DFT results

[PBE] manganese(111) [Fm-3m], 14.0 Å thick film (remark: doubtful): density of states within about 0.2 eV of the Fermi level = 1.232 states/eV per atom
[PBE] CoFe(100) [C2/m], 12.7 Å thick film: density of states within about 0.2 eV of the Fermi level = 0.935 states/eV per atom, spin polarisation near the Fermi level = -66.68 %, largest spin moment on one atom = 2.919 μB